Simulation summary

cubic cesium lead fluoride (+1.5% biaxial strain in the (001) plane, other dimensions held) was studied in HSE06@PBE, where its calculated smallest direct gap equals 3.786 eV. Within GW (G0W0 from PBE), ordered AlSeCl0.5Br0.5 (No. 25) (+2.4% biaxial strain in the (001) plane, other dimensions held) is found to have a calculated smallest direct gap of 2.705 eV.